Calculated properties

r2SCAN+rVV10 predicts that YPdSi2 (Cmcm) has a density of 5.90 g/cm³, an energy relative to the most stable decomposition products of 31 meV/atom, a cohesive energy (E_coh) of 5.48 eV/atom and a DOS at the Fermi level of 0.44 per eV per atom.
r2SCAN+rVV10 predicts that Hg3Te2S (#44) has a density of 7.83 g/cm³, an energy relative to the most stable decomposition products of 29 meV/atom, a cohesive energy (E_coh) of 1.88 eV/atom and a DOS at the Fermi level of 0.01 per eV per atom.
DFT (r2SCAN) predicts that CaPr2YZn2 (#99) has a density of 5.25 g/cm³, an energy relative to the most stable decomposition products of 33 meV/atom and a DOS at the Fermi level of 1.01 per eV per atom.
DFT (r2SCAN) gives Ga2S3 (Imm2) a density of 3.56 g/cm³, an energy relative to the most stable decomposition products of -29 meV/atom and a cohesive energy (E_coh) of 3.72 eV/atom. Experiment gives Ga2S3 (Cc) a cohesive energy of 3.92 eV per atom (heats of formation). Experiment gives Ga2S3 (β) a density of 3.63 g/cm³ (300 K).
DFT (r2SCAN) gives Li2TaSbO6 (#146) a density of 6.60 g/cm³ and a cohesive energy (E_coh) of 5.46 eV/atom.
DFT (r2SCAN) gives Ti3B2N2 (R-3m) a density of 5.05 g/cm³, an energy relative to the most stable decomposition products of 21 meV/atom, a cohesive energy (E_coh) of 6.71 eV/atom and a DOS at the Fermi level of 0.25 per eV per atom.
DFT (r2SCAN) gives InGaTeSe4 (#9) a density of 4.91 g/cm³, an energy relative to the most stable decomposition products of 71 meV/atom and a cohesive energy (E_coh) of 2.95 eV/atom.
r2SCAN+rVV10 gives LiTaI6 (#148) a density of 5.64 g/cm³, an energy relative to the most stable decomposition products of 37 meV/atom and a cohesive energy (E_coh) of 3.04 eV/atom.
DFT (r2SCAN) predicts that Lu5YN4 (#166) has a density of 10.12 g/cm³, an energy relative to the most stable decomposition products of 49 meV/atom, a cohesive energy (E_coh) of 6.10 eV/atom and a DOS at the Fermi level of 0.33 per eV per atom.
r2SCAN+rVV10 gives indium bismuthide (InBi) (#129) a density of 8.82 g/cm³, an energy relative to the most stable decomposition products of 12 meV/atom, a cohesive energy (E_coh) of 2.62 eV/atom and a DOS at the Fermi level of 0.23 per eV per atom.
DFT (r2SCAN) predicts that MgZrFe4 (F-43m) has a density of 6.49 g/cm³, an energy relative to the most stable decomposition products of 71 meV/atom, a cohesive energy (E_coh) of 4.38 eV/atom and a DOS at the Fermi level of 1.10 per eV per atom.
DFT (r2SCAN) predicts that BaTa4O6 (#123) has a density of 11.10 g/cm³, an energy relative to the most stable decomposition products of 18 meV/atom, a cohesive energy (E_coh) of 7.30 eV/atom and a DOS at the Fermi level of 0.17 per eV per atom.
r2SCAN+rVV10 gives Ga2As2HBr (R3m) a density of 4.60 g/cm³, an energy relative to the most stable decomposition products of 22 meV/atom and a cohesive energy (E_coh) of 3.09 eV/atom.
r2SCAN+rVV10 gives CsGaTe2 (#15) a density of 4.79 g/cm³, an energy relative to the most stable decomposition products of 30 meV/atom and a cohesive energy (E_coh) of 3.07 eV/atom.
DFT (r2SCAN) gives Y2GaAl5 (#63) a density of 4.14 g/cm³, an energy relative to the most stable decomposition products of 22 meV/atom, a cohesive energy (E_coh) of 4.10 eV/atom and a DOS at the Fermi level of 0.24 per eV per atom.
DFT (r2SCAN) gives SnAs3 (Pnnm) a density of 5.09 g/cm³, an energy relative to the most stable decomposition products of 26 meV/atom and a cohesive energy (E_coh) of 2.98 eV/atom.
r2SCAN+D4 predicts that Ga4V2O11 (#155) has a density of 4.76 g/cm³.
DFT (r2SCAN) predicts that KCaWReO8 (#13) has a density of 5.52 g/cm³, an energy relative to the most stable decomposition products of 22 meV/atom and a cohesive energy (E_coh) of 5.87 eV/atom.
r2SCAN+rVV10 gives Cs2BrCl5 (#11) a density of 3.26 g/cm³, an energy relative to the most stable decomposition products of 6 meV/atom and a cohesive energy (E_coh) of 2.53 eV/atom.
DFT (r2SCAN) gives MgVRu2 (#225) a density of 8.36 g/cm³, an energy relative to the most stable decomposition products of 90 meV/atom, a cohesive energy (E_coh) of 4.95 eV/atom and a DOS at the Fermi level of 0.83 per eV per atom.
r2SCAN+U gives Hf2V2O9 (#64) a density of 5.35 g/cm³ and an energy relative to the most stable decomposition products of 17 meV/atom.
r2SCAN+D4 gives Hg9Al2Ge4F24 (#2) a density of 7.45 g/cm³, an energy relative to the most stable decomposition products of 18 meV/atom and a DOS at the Fermi level of 0.05 per eV per atom.
DFT (r2SCAN) predicts that PrW4Si2 (#65) has a density of 11.89 g/cm³ and a DOS at the Fermi level of 0.887 per eV per atom.
r2SCAN+rVV10 gives In4BiTe2 (#141) a density of 6.77 g/cm³, an energy relative to the most stable decomposition products of 124 meV/atom, a cohesive energy (E_coh) of 2.73 eV/atom and a DOS at the Fermi level of 0.43 per eV per atom.